Calculated properties

Ni at the Zn position (NiZn) in ZnO (charge +1, spin 3/2, about C3v symmetry, nucleus: Zn with 4 O at 1.95 to 2.04 Å, 3.22 Å from the atom with the most spin, mean of 3 alike) was studied in DD-PBE0 on HSE06 geometries, where its ⁶⁷Zn quadrupolar coupling constant C_Q equals 13.9 MHz and its site spin magnetisation (Voronoi-cell integration) equals 0.003 electrons. The Li-F pair (LiZn–FO) in InGaZnO₄ in P2/m (Ga and Zn ordered in rows, charge +2, spin 1, on the O site with 3 In and 1 Zn at a mean 2.12 Å, about C1 symmetry, nucleus: Zn with 4 O at 1.93 to 1.99 Å, 2.55 Å from the atom with the most spin) was studied in DD-PBE0 on HSE06 geometries, where its ⁶⁷Zn quadrupolar coupling constant C_Q equals -6.89 MHz and its site spin magnetisation (Voronoi-cell integration) equals 0.008 electrons.